- stannous oxide [No. 31]: LDA (remark: doubtful: it includes the strain energy of another functional's geometry) E − E(Cmc21) -37.51 meV/atom